Q: What does r2SCAN+D3(BJ) give for the point defect V_{S}[0] (site 4 of 4) in W₃MoS₄Te₄ [Pm] (24 atoms per supercell)?
A: The average outward breathing displacement of the defect's nearest neighbours is -0.009 Å and the max. displacement of host atoms is 0.088 Å.

Q: What does PBEsol give for a slab cut parallel to the (100) plane of CaSi (approx. thickness 11 Å, Sr instead of the outermost Ca)?
A: The WF is 3.23 eV.

Q: What does optB86b-vdW give for Br substituting for S in a sheet of WS2 (1 in 24) (remark: doubtful)?
A: The WF is 4.17 eV.

Q: What does LDA give for the point defect V_{O}[0] (4-fold site) in o-HfO₂ [Pca2₁] (24-atom simulation cell, Hf-rich chemical potentials) (remark: doubtful: it includes the strain energy of another functional's geometry)?
A: The defect formation enthalpy ΔHf is 1.06 eV.

Task: estimate the HSE06@PBE result for a sheet of HfZrO3Te [Pmm2] (1 layer).
Answer: theoretical smallest valence-to-conduction band gap at the same k-point 1.765 eV

Task: estimate the PBEsol result for GaAlN2 [P-4m2].
Answer: a 3.141 Å and unit-cell edge length c 8.851 Å

Task: estimate the LDA result for a neutral Ge vacancy in Ge3As4 [P-43m] (28-atom cell, Ge-rich).
Answer: defect formation enthalpy ΔHf 0.81 eV

Task: estimate the LDA result for the (110) surface of ScAlN2 [P4/mmm] (8.5 Å film).
Answer: theoretical band gap 1.22 eV